Simulation summary

V_O + N near the interface of a-HfO$_{2}$ on a-InGa$_{3}$Zn$_{2}$O$_{8}$, z = 1.0 Å into amorphous HfO$_{2}$, with z = 0 at interface 1 by r2SCAN meta-GGA (remark: one site in one model; a metastable level in HSE06; the defect moves or rebonds away from this site; includes a wider rearrangement of the stack; the same calculation in HSE06 missed its lab check) → (+2/+1) charge transition level above the VBM of amorphous InGa$_{3}$Zn$_{2}$O$_{8}$ 1.48 eV
N_O defect near the interface between amorphous Al$_{2}$O$_{3}$ and the amorphous InGa$_{3}$Zn$_{2}$O$_{8}$ beneath it, z = 2.5 Å into amorphous InGa$_{3}$Zn$_{2}$O$_{8}$, with z = 0 at interface 1 by HSE06 hybrid DFT (remark: one site in one model; a metastable level; this method missed its lab check) → (0/-1) charge transition level above the VBM of amorphous InGa$_{3}$Zn$_{2}$O$_{8}$ 1.65 eV